Relaxed structures from a DFT study of an ordered alloy with In on 1 of 16 Mo sites in Mo (Im-3m); neutral Mo15In cell of symmetry Pm-3m, in tension along [100]

They can include metastable forms, forms that only their symmetry keeps from distorting, and reference structures, such as a clean host or a free molecule. Many lattices were held, and may come from another functional.

The crystal with its guest (Mo15In), relaxed in r2SCAN with the lattice free:
{"group": "Pm-3m", "cell": {"a": 6.338}, "sites": [["In", "1a", 0, 0, 0], ["Mo", "1b", 0.5, 0.5, 0.5], ["Mo", "3c", 0, 0.5, 0.5], ["Mo", "3d", 0, 0, 0.5], ["Mo", "8g", 0.2554, 0.2554, 0.2554]]}

The crystal with its guest (Mo15In), relaxed in r2SCAN with its tensile strain held at 1% and its other strains free:
{"group": "P4/mmm", "cell": {"a": 6.32, "c": 6.401}, "sites": [["In", "1a", 0, 0, 0], ["Mo", "1b", 0, 0, 0.5], ["Mo", "1c", 0.5, 0.5, 0], ["Mo", "1d", 0.5, 0.5, 0.5], ["Mo", "2e", 0, 0.5, 0.5], ["Mo", "2f", 0, 0.5, 0], ["Mo", "8r", 0.2553, 0.2553, 0.2557]]}

The crystal with its guest (Mo15In), relaxed in r2SCAN with its tensile strain held at 2.5% and its other strains free:
{"group": "P4/mmm", "cell": {"a": 6.293, "c": 6.497}, "sites": [["In", "1a", 0, 0, 0], ["Mo", "1b", 0, 0, 0.5], ["Mo", "1c", 0.5, 0.5, 0], ["Mo", "1d", 0.5, 0.5, 0.5], ["Mo", "2e", 0, 0.5, 0.5], ["Mo", "2f", 0, 0.5, 0], ["Mo", "8r", 0.2551, 0.2551, 0.2563]]}

The crystal with its guest (Mo15In), relaxed in r2SCAN with its tensile strain held at 5% and its other strains free:
{"group": "P4/mmm", "cell": {"a": 6.25, "c": 6.655}, "sites": [["In", "1a", 0, 0, 0], ["Mo", "1b", 0, 0, 0.5], ["Mo", "1c", 0.5, 0.5, 0], ["Mo", "1d", 0.5, 0.5, 0.5], ["Mo", "2e", 0, 0.5, 0.5], ["Mo", "2f", 0, 0.5, 0], ["Mo", "8r", 0.2546, 0.2546, 0.2574]]}

The crystal with its guest (Mo15In), relaxed in r2SCAN with its tensile strain held at 7.5% and its other strains free:
{"group": "P4/mmm", "cell": {"a": 6.206, "c": 6.813}, "sites": [["In", "1a", 0, 0, 0], ["Mo", "1b", 0, 0, 0.5], ["Mo", "1c", 0.5, 0.5, 0], ["Mo", "1d", 0.5, 0.5, 0.5], ["Mo", "2e", 0, 0.5, 0.5], ["Mo", "2f", 0, 0.5, 0], ["Mo", "8r", 0.2541, 0.2541, 0.2585]]}

The crystal with its guest (Mo15In), relaxed in r2SCAN with its tensile strain held at 10% and its other strains free:
{"group": "P4/mmm", "cell": {"a": 6.159, "c": 6.972}, "sites": [["In", "1a", 0, 0, 0], ["Mo", "1b", 0, 0, 0.5], ["Mo", "1c", 0.5, 0.5, 0], ["Mo", "1d", 0.5, 0.5, 0.5], ["Mo", "2e", 0, 0.5, 0.5], ["Mo", "2f", 0, 0.5, 0], ["Mo", "8r", 0.2535, 0.2535, 0.2596]]}

The crystal with its guest (Mo15In), relaxed in r2SCAN with its tensile strain held at 15% and its other strains free:
{"group": "P4/mmm", "cell": {"a": 6.045, "c": 7.289}, "sites": [["In", "1a", 0, 0, 0], ["Mo", "1b", 0, 0, 0.5], ["Mo", "1c", 0.5, 0.5, 0], ["Mo", "1d", 0.5, 0.5, 0.5], ["Mo", "2e", 0, 0.5, 0.5], ["Mo", "2f", 0, 0.5, 0], ["Mo", "8r", 0.2518, 0.2518, 0.2637]]}

The crystal with its guest (Mo15In), relaxed in r2SCAN with its tensile strain held at 12.5% and its other strains free:
{"group": "P4/mmm", "cell": {"a": 6.103, "c": 7.13}, "sites": [["In", "1a", 0, 0, 0], ["Mo", "1b", 0, 0, 0.5], ["Mo", "1c", 0.5, 0.5, 0], ["Mo", "1d", 0.5, 0.5, 0.5], ["Mo", "2e", 0, 0.5, 0.5], ["Mo", "2f", 0, 0.5, 0], ["Mo", "8r", 0.2526, 0.2526, 0.2617]]}

The crystal with its guest (Mo15In), relaxed in r2SCAN with its tensile strain held at 11.25% and its other strains free:
{"group": "P4/mmm", "cell": {"a": 6.131, "c": 7.051}, "sites": [["In", "1a", 0, 0, 0], ["Mo", "1b", 0, 0, 0.5], ["Mo", "1c", 0.5, 0.5, 0], ["Mo", "1d", 0.5, 0.5, 0.5], ["Mo", "2e", 0, 0.5, 0.5], ["Mo", "2f", 0, 0.5, 0], ["Mo", "8r", 0.253, 0.253, 0.2607]]}

The crystal with its guest (Mo15In), relaxed in PBEsol with the lattice free:
{"group": "Pm-3m", "cell": {"a": 6.296}, "sites": [["In", "1a", 0, 0, 0], ["Mo", "1b", 0.5, 0.5, 0.5], ["Mo", "3c", 0, 0.5, 0.5], ["Mo", "3d", 0, 0, 0.5], ["Mo", "8g", 0.2554, 0.2554, 0.2554]]}

The crystal with its guest (Mo15In), relaxed in PBEsol with its tensile strain held at 1% and its other strains free:
{"group": "P4/mmm", "cell": {"a": 6.277, "c": 6.359}, "sites": [["In", "1a", 0, 0, 0], ["Mo", "1b", 0, 0, 0.5], ["Mo", "1c", 0.5, 0.5, 0], ["Mo", "1d", 0.5, 0.5, 0.5], ["Mo", "2e", 0, 0.5, 0.5], ["Mo", "2f", 0, 0.5, 0], ["Mo", "8r", 0.2553, 0.2553, 0.2557]]}

The crystal with its guest (Mo15In), relaxed in PBEsol with its tensile strain held at 2.5% and its other strains free:
{"group": "P4/mmm", "cell": {"a": 6.249, "c": 6.453}, "sites": [["In", "1a", 0, 0, 0], ["Mo", "1b", 0, 0, 0.5], ["Mo", "1c", 0.5, 0.5, 0], ["Mo", "1d", 0.5, 0.5, 0.5], ["Mo", "2e", 0, 0.5, 0.5], ["Mo", "2f", 0, 0.5, 0], ["Mo", "8r", 0.2551, 0.2551, 0.2563]]}

The crystal with its guest (Mo15In), relaxed in PBEsol with its tensile strain held at 5% and its other strains free:
{"group": "P4/mmm", "cell": {"a": 6.205, "c": 6.611}, "sites": [["In", "1a", 0, 0, 0], ["Mo", "1b", 0, 0, 0.5], ["Mo", "1c", 0.5, 0.5, 0], ["Mo", "1d", 0.5, 0.5, 0.5], ["Mo", "2e", 0, 0.5, 0.5], ["Mo", "2f", 0, 0.5, 0], ["Mo", "8r", 0.2545, 0.2545, 0.2575]]}

The crystal with its guest (Mo15In), relaxed in PBEsol with its tensile strain held at 7.5% and its other strains free:
{"group": "P4/mmm", "cell": {"a": 6.159, "c": 6.768}, "sites": [["In", "1a", 0, 0, 0], ["Mo", "1b", 0, 0, 0.5], ["Mo", "1c", 0.5, 0.5, 0], ["Mo", "1d", 0.5, 0.5, 0.5], ["Mo", "2e", 0, 0.5, 0.5], ["Mo", "2f", 0, 0.5, 0], ["Mo", "8r", 0.254, 0.254, 0.2586]]}

The crystal with its guest (Mo15In), relaxed in PBEsol with its tensile strain held at 10% and its other strains free:
{"group": "P4/mmm", "cell": {"a": 6.109, "c": 6.925}, "sites": [["In", "1a", 0, 0, 0], ["Mo", "1b", 0, 0, 0.5], ["Mo", "1c", 0.5, 0.5, 0], ["Mo", "1d", 0.5, 0.5, 0.5], ["Mo", "2e", 0, 0.5, 0.5], ["Mo", "2f", 0, 0.5, 0], ["Mo", "8r", 0.2534, 0.2534, 0.2599]]}

The crystal with its guest (Mo15In), relaxed in PBEsol with its tensile strain held at 15% and its other strains free:
{"group": "P4/mmm", "cell": {"a": 5.994, "c": 7.24}, "sites": [["In", "1a", 0, 0, 0], ["Mo", "1b", 0, 0, 0.5], ["Mo", "1c", 0.5, 0.5, 0], ["Mo", "1d", 0.5, 0.5, 0.5], ["Mo", "2e", 0, 0.5, 0.5], ["Mo", "2f", 0, 0.5, 0], ["Mo", "8r", 0.2519, 0.2519, 0.2636]]}

The crystal with its guest (Mo15In), relaxed in PBEsol with its tensile strain held at 12.5% and its other strains free:
{"group": "P4/mmm", "cell": {"a": 6.053, "c": 7.083}, "sites": [["In", "1a", 0, 0, 0], ["Mo", "1b", 0, 0, 0.5], ["Mo", "1c", 0.5, 0.5, 0], ["Mo", "1d", 0.5, 0.5, 0.5], ["Mo", "2e", 0, 0.5, 0.5], ["Mo", "2f", 0, 0.5, 0], ["Mo", "8r", 0.2525, 0.2525, 0.262]]}

The crystal with its guest (Mo15In), relaxed in PBEsol with its tensile strain held at 11.25% and its other strains free:
{"group": "P4/mmm", "cell": {"a": 6.082, "c": 7.004}, "sites": [["In", "1a", 0, 0, 0], ["Mo", "1b", 0, 0, 0.5], ["Mo", "1c", 0.5, 0.5, 0], ["Mo", "1d", 0.5, 0.5, 0.5], ["Mo", "2e", 0, 0.5, 0.5], ["Mo", "2f", 0, 0.5, 0], ["Mo", "8r", 0.2529, 0.2529, 0.2609]]}

The crystal with its guest (Mo15In), relaxed in RPBE with the lattice free:
{"group": "Pm-3m", "cell": {"a": 6.39}, "sites": [["In", "1a", 0, 0, 0], ["Mo", "1b", 0.5, 0.5, 0.5], ["Mo", "3c", 0, 0.5, 0.5], ["Mo", "3d", 0, 0, 0.5], ["Mo", "8g", 0.2556, 0.2556, 0.2556]]}

The crystal with its guest (Mo15In), relaxed in RPBE with its tensile strain held at 1% and its other strains free:
{"group": "P4/mmm", "cell": {"a": 6.372, "c": 6.454}, "sites": [["In", "1a", 0, 0, 0], ["Mo", "1b", 0, 0, 0.5], ["Mo", "1c", 0.5, 0.5, 0], ["Mo", "1d", 0.5, 0.5, 0.5], ["Mo", "2e", 0, 0.5, 0.5], ["Mo", "2f", 0, 0.5, 0], ["Mo", "8r", 0.2555, 0.2555, 0.2559]]}

The crystal with its guest (Mo15In), relaxed in RPBE with its tensile strain held at 2.5% and its other strains free:
{"group": "P4/mmm", "cell": {"a": 6.344, "c": 6.55}, "sites": [["In", "1a", 0, 0, 0], ["Mo", "1b", 0, 0, 0.5], ["Mo", "1c", 0.5, 0.5, 0], ["Mo", "1d", 0.5, 0.5, 0.5], ["Mo", "2e", 0, 0.5, 0.5], ["Mo", "2f", 0, 0.5, 0], ["Mo", "8r", 0.2552, 0.2552, 0.2566]]}

The crystal with its guest (Mo15In), relaxed in RPBE with its tensile strain held at 5% and its other strains free:
{"group": "P4/mmm", "cell": {"a": 6.299, "c": 6.71}, "sites": [["In", "1a", 0, 0, 0], ["Mo", "1b", 0, 0, 0.5], ["Mo", "1c", 0.5, 0.5, 0], ["Mo", "1d", 0.5, 0.5, 0.5], ["Mo", "2e", 0, 0.5, 0.5], ["Mo", "2f", 0, 0.5, 0], ["Mo", "8r", 0.2548, 0.2548, 0.2577]]}

The crystal with its guest (Mo15In), relaxed in RPBE with its tensile strain held at 7.5% and its other strains free:
{"group": "P4/mmm", "cell": {"a": 6.254, "c": 6.87}, "sites": [["In", "1a", 0, 0, 0], ["Mo", "1b", 0, 0, 0.5], ["Mo", "1c", 0.5, 0.5, 0], ["Mo", "1d", 0.5, 0.5, 0.5], ["Mo", "2e", 0, 0.5, 0.5], ["Mo", "2f", 0, 0.5, 0], ["Mo", "8r", 0.2543, 0.2543, 0.2588]]}

The crystal with its guest (Mo15In), relaxed in RPBE with its tensile strain held at 10% and its other strains free:
{"group": "P4/mmm", "cell": {"a": 6.205, "c": 7.029}, "sites": [["In", "1a", 0, 0, 0], ["Mo", "1b", 0, 0, 0.5], ["Mo", "1c", 0.5, 0.5, 0], ["Mo", "1d", 0.5, 0.5, 0.5], ["Mo", "2e", 0, 0.5, 0.5], ["Mo", "2f", 0, 0.5, 0], ["Mo", "8r", 0.2536, 0.2536, 0.2604]]}

The crystal with its guest (Mo15In), relaxed in RPBE with its tensile strain held at 15% and its other strains free:
{"group": "P4/mmm", "cell": {"a": 6.09, "c": 7.349}, "sites": [["In", "1a", 0, 0, 0], ["Mo", "1b", 0, 0, 0.5], ["Mo", "1c", 0.5, 0.5, 0], ["Mo", "1d", 0.5, 0.5, 0.5], ["Mo", "2e", 0, 0.5, 0.5], ["Mo", "2f", 0, 0.5, 0], ["Mo", "8r", 0.252, 0.252, 0.2645]]}

The crystal with its guest (Mo15In), relaxed in RPBE with its tensile strain held at 12.5% and its other strains free:
{"group": "P4/mmm", "cell": {"a": 6.149, "c": 7.189}, "sites": [["In", "1a", 0, 0, 0], ["Mo", "1b", 0, 0, 0.5], ["Mo", "1c", 0.5, 0.5, 0], ["Mo", "1d", 0.5, 0.5, 0.5], ["Mo", "2e", 0, 0.5, 0.5], ["Mo", "2f", 0, 0.5, 0], ["Mo", "8r", 0.2527, 0.2527, 0.2626]]}

The crystal with its guest (Mo15In), relaxed in RPBE with its tensile strain held at 11.25% and its other strains free:
{"group": "P4/mmm", "cell": {"a": 6.178, "c": 7.109}, "sites": [["In", "1a", 0, 0, 0], ["Mo", "1b", 0, 0, 0.5], ["Mo", "1c", 0.5, 0.5, 0], ["Mo", "1d", 0.5, 0.5, 0.5], ["Mo", "2e", 0, 0.5, 0.5], ["Mo", "2f", 0, 0.5, 0], ["Mo", "8r", 0.2531, 0.2531, 0.2614]]}
